[transition-state theory on optB88-vdW//r2SCAN+rVV10] amorphous HfO2 with 6.7 OH per nm², reaction O-H* + ZrCl4 → O-ZrCl3* + HCl at a full inhibitor layer of (dimethylamino)trimethylsilane (bound by SiMe3(NMe2) + H* → SiC3H9* + C2H7N; 2.5 per nm²), less one molecule per cell,, 1.19 nm² cell, gas at 10 Pa (remark: not checked against measurements; one patch of a glass that a learned potential made; with estimated vibrations): log10(r_net / s⁻¹) per site at 150 °C, competing reactions neglected = 3.7, log10(r_net / s⁻¹) per site at 250 °C, competing reactions neglected = 4.2, log10(r_net / s⁻¹) per site at 350 °C, competing reactions neglected = 4.1